Computed values

Within rSCAN, RuCo$_{2}$Ni [Cm] is found to have a total magnetic moment per atom of 1.2 μB/atom.
HfVSn2S8 [P3m1] (spins ferromagnetic) was studied in DFT (LDA), where its total magnetic moment per atom equals 0.1 μB/atom.
Within optPBE-vdW, beta-MnB (uniaxially strained by +0.75% along [010]) is found to have a total magnetic moment per atom of 0.9 μB/atom. In experiments on unstrained MnB (Pnma), the saturation moment per atom is 0.96 μB (0 K).
Within DFT (r2SCAN), Fe2Co3Ni2 [R3m] is found to have a total magnetic moment per atom of 1.8 μB/atom.